{"compound": "bare Ir(111)", "system": "HfCl4 adsorbed on a full inhibitor layer of (dimethylamino)trimethylsilane (bound by SiMe3(NMe2) → SiC5H14N* + ½ H2; 1.9 per nm²), less one molecule per cell,, 1.59 nm² cell", "method": "transition-state theory on rev-vdW-DF2//r²SCAN+rVV10", "remark": "not checked against measurements; with estimated vibrations", "Arrhenius parameter E_a of molecular desorption at 250 °C [eV]": 2.03, "log10 of the molecular desorption rate constant in s⁻¹ at 150 °C": -7.0, "log10 of the molecular desorption rate constant in s⁻¹ at 250 °C": -2.3, "log10 of the molecular desorption rate constant in s⁻¹ at 350 °C": 0.8}
{"compound": "clean tungsten (110) surface", "system": "reaction C8H20NSi* → CH2* + C7H18NSi* at a full inhibitor layer of butyl(dimethylamino)dimethylsilane (bound by SiMe2(nBu)(NMe2) → SiC8H20N* + ½ H2; 2.0 per nm²), 1.48 nm² supercell", "method": "transition-state theory on r²SCAN+rVV10", "remark": "this method missed its lab check on layers' densities and losses; faster ways of decomposing weren't searched; the product can fall back, so it assumes a further step that takes 1 s; the products may lie far above their lowest places; with estimated vibrations", "base-10 logarithm of the per-site net rate in s⁻¹ at 150 °C, assuming no competing reactions": 10.7, "base-10 logarithm of the per-site net rate in s⁻¹ at 250 °C, assuming no competing reactions": 8.7, "base-10 logarithm of the per-site net rate in s⁻¹ at 350 °C, assuming no competing reactions": 7.2, "base-10 logarithm of the per-site net rate in s⁻¹ at 450 °C, assuming no competing reactions": 6.1}
{"compound": "model Ru native oxide: disordered RuO2 overlayer on Ru(0001), 3.8 OH per nm²", "system": "bis(cyclopentadienyl)dimethylhafnium adsorbed, 1.57 nm² supercell", "method": "r²SCAN+rVV10", "remark": "a lower, reacted state exists; one patch of a glass that a learned potential made", "shortest adsorbate–surface C–Ru distance (C of the adsorbate, Ru of the surface) [Å]": 2.11, "maximum adsorption-induced Hf–C bond stretching in the molecule [%]": 9, "net QTAIM (Bader) charge of the adsorbed species [e]": 0.54}
{"compound": "bare Ru(10-10)", "system": "HfCl4 adsorbed on a full inhibitor layer of aniline (bound by aniline → C6H6N* + ½ H2; 3.3 per nm²), less one molecule per cell,, 0.92 nm² cell", "method": "transition-state theory on optB88-vdW//r²SCAN+rVV10", "remark": "not checked against measurements; its electronic state is in doubt; r2SCAN+rVV10's magnetism here may be an artefact; with estimated vibrations", "Arrhenius parameter E_a of molecular desorption at 250 °C [eV]": 1.54, "log10 of the molecular desorption rate constant in s⁻¹ at 150 °C": -0.5, "log10 of the molecular desorption rate constant in s⁻¹ at 250 °C": 3.0, "log10 of the molecular desorption rate constant in s⁻¹ at 350 °C": 5.4}
{"compound": "amorphous SiO2 with 4.1 OH per nm², carrying the product of O-H* + CoCp(CO)2 → O-Co(CO)2* + CpH", "system": "H2 adsorbed, 1.45 nm² cell", "method": "transition-state theory on optB88-vdW//r²SCAN+rVV10", "remark": "not checked against measurements; one patch of a glass that a learned potential made; the precursor's own reaction is doubtful; the slab has a lower form", "log10 of the molecular desorption rate constant in s⁻¹ at 150 °C": 12.3, "log10 of the molecular desorption rate constant in s⁻¹ at 250 °C": 12.2, "log10 of the molecular desorption rate constant in s⁻¹ at 350 °C": 12.1, "log10 of the molecular desorption rate constant in s⁻¹ at 450 °C": 12.0}
{"compound": "clean copper (111) surface", "system": "reaction C8H20NSi* → CH2* + C7H18NSi* at a full inhibitor layer of butyl(dimethylamino)dimethylsilane (bound by SiMe2(nBu)(NMe2) → SiC8H20N* + ½ H2; 1.3 per nm²), 1.48 nm² supercell", "method": "RPBE//r²SCAN+rVV10", "remark": "r2SCAN+rVV10 missed its lab check on layers' densities and losses; other bonds change too; the products may lie far above their lowest places", "heat of reaction at the DFT energy level (ΔE), to adsorbed products [eV]": 1.20}
{"compound": "clean platinum (111) surface", "system": "(1,3-cyclohexadiene)(p-cymene)ruthenium adsorbed, 1.07 nm² supercell", "method": "r²SCAN+rVV10", "remark": "crowded by its periodic images; its electronic state is in doubt; the adsorbed molecule has a nearly broken bond", "dipole moment change per cell upon adsorption (positive end outward = positive) [e Å]": 1.22, "change in work function upon adsorption [eV]": -2.08, "zero-point energy (ZPE) contribution to the adsorption energy [eV]": -0.11, "harmonic adsorption entropy at 250 °C and 1 bar [J/(mol K)]": -240}
{"compound": "non-crystalline Al2O3 with an areal fluorine density of 7.2 atoms nm⁻²", "system": "reaction Ru(tmm)(CO)3 → Ru(tmm)(CO)2* + CO (Ru(tmm)(CO)3 = tricarbonyl(trimethylenemethane)ruthenium) at a full inhibitor layer of aniline (bound by aniline → aniline*; 0.9 per nm²), 1.11 nm² supercell", "method": "HSE06-D3(BJ)//r²SCAN+rVV10", "remark": "not checked against measurements; one patch of a glass that a learned potential made; the slab has a lower form", "ΔE, separated reactants → adsorbed products [eV]": 0.82, "overall energy change of reaction from isolated reactants to isolated products [eV]": 1.07}
{"compound": "clean Co(0001) compared with amorphous SiO2 with an OH density of 4.1 nm⁻²", "system": "initial uptake of dicarbonyl(cyclopentadienyl)cobalt with no inhibitor, precursor supplied at 10 Pa", "method": "transition-state theory on r²SCAN+rVV10 (no better than guessing on published processes)", "remark": "this method missed its lab check on sticking probabilities; first steps on ideal surfaces, not a film's selectivity; one patch of a glass that a learned potential made; the slab has a lower form; this approach missed its lab check on selectivity; uptake on Co(0001) may be too high; uptake on SiO2 may be too low", "lg of the substrate-to-substrate uptake rate ratio, Co(0001) divided by SiO2, T = 150 °C": 17.9, "lg of the substrate-to-substrate uptake rate ratio, Co(0001) divided by SiO2, T = 250 °C": 15.4, "lg of the substrate-to-substrate uptake rate ratio, Co(0001) divided by SiO2, T = 350 °C": 13.6}
{"compound": "bare TiN(100) slab", "system": "H2 adsorbed on a full inhibitor layer of ethanethiol (bound by EtSH → C2H5S* + ½ H2; 5.0 per nm²), 1.78 nm² supercell", "method": "r²SCAN+rVV10", "shortest adsorbate–surface H–Ti distance (H of the adsorbate, Ti of the surface) [Å]": 2.09, "relative lengthening of the adsorbate's most stretched H-H bond on adsorption [%]": 4, "net QTAIM (Bader) charge of the adsorbed species [e]": -0.02}
{"compound": "amorphous Si3N4 surface with 4.3 NH2 nm⁻² and 4.3 NH nm⁻²", "system": "bis(N,N'-diisopropylacetamidinato)cobalt adsorbed, at a gas pressure of 10 Pa, in a 2.33 nm² simulation cell", "method": "transition-state theory on rev-vdW-DF2//r²SCAN+rVV10", "remark": "not checked against measurements; one patch of a glass that a learned potential made; the slab has a lower form", "lg θ_eq for molecular adsorption at 250 °C, with no reactions considered": -5.5}
{"compound": "Si0.5Ge0.5(100)-(2×1):H (1 H per dimer atom)", "system": "reaction Si-H* + MoF6 → Si-F* + MoHF5, at a gas pressure of 10 Pa, in a 1.22 nm² simulation cell", "method": "transition-state theory on HSE06-D3(BJ)//r²SCAN+rVV10", "remark": "r2SCAN+rVV10 missed its lab check on sticking probabilities; an electron probably moves on adsorption; its electronic state is in doubt; one random arrangement of the alloy; the path was followed in a higher electronic state", "k_B T² d ln k/dT for the reaction from the adsorbed state at 250 °C [eV]": 0.91, "lg(k/s⁻¹) for the reaction starting from the adsorbed state, 250 °C": 2.3}
{"compound": "amorphous HfO2 with 6.7 OH per 100 Å² of surface", "system": "tetrakis(dimethylamido)hafnium adsorbed on a full inhibitor layer of phenylphosphonic acid (bound by PhPO3H2 + OH* → PC6H5O3* + H* + H2O; 3.3 per nm²), 1.19 nm² supercell", "method": "ωB97M-V//r²SCAN+rVV10", "remark": "not checked against measurements; one patch of a glass that a learned potential made", "non-dissociative adsorption energy (negative if bound) [eV]": -1.18}
{"compound": "clean molybdenum (110) surface", "system": "reaction MoF6 → MoF4* + F* + F* at a full inhibitor layer of pyridine (bound by pyridine → C5H4N* + ½ H2; 4.6 per nm²), at a gas pressure of 10 Pa, in a 1.54 nm² simulation cell", "method": "transition-state theory on r²SCAN+rVV10", "remark": "not checked against measurements; each molecule is taken to wait as the bound ion; from a constrained structure, not a true saddle; the adsorbed precursor is ionized, so this holds only at about one per cell; the inhibitors move aside, over an unknown barrier; the top may be a constrained point on the way into the layer; with estimated vibrations", "k_B T² d ln k/dT for the reaction from the adsorbed state at 400 °C [eV]": 0.88, "log10 of the attempt frequency for reaction from the adsorbed state in s⁻¹ at 400 °C": 12.2, "lg(k/s⁻¹) for the reaction starting from the adsorbed state, 400 °C": 5.6, "log10 of the forward rate per site in s⁻¹ at 400 °C, ignoring the reverse reaction": 4.1}
{"compound": "amorphous WO3 with 4.1 OH per nm² (a model of tungsten's native oxide)", "system": "reaction Mo(PhEt)2 → Mo(PhEt)* + PhEt (Mo(PhEt)2 = bis(ethylbenzene)molybdenum), 1.46 nm² cell", "method": "optB88-vdW//r²SCAN+rVV10", "remark": "r2SCAN+rVV10 missed its lab check on barriers; a lower path may exist; an electron probably moves on adsorption; from a constrained structure, not a true saddle; its electronic state is in doubt; one patch of a glass that a learned potential made; the adsorbed molecule is an ion", "energy barrier with respect to the adsorbed state [eV]": 0.90}
{"compound": "clean c-TaN(100), distorted", "system": "tetrakis(dimethylamido)hafnium adsorbed on a full inhibitor layer of 3-hexyne (bound by hexyne → C6H9* + ½ H2; 3.2 per nm²), 1.54 nm² supercell", "method": "transition-state theory on optB88-vdW//r²SCAN+rVV10", "remark": "not checked against measurements; its electronic state is in doubt; the ideal slab's distortion is peculiar to this cell; with estimated vibrations", "Arrhenius parameter E_a of molecular desorption at 250 °C [eV]": 0.89, "log10 of the molecular desorption rate constant in s⁻¹ at 150 °C": 8.4, "log10 of the molecular desorption rate constant in s⁻¹ at 250 °C": 10.5, "log10 of the molecular desorption rate constant in s⁻¹ at 350 °C": 11.9}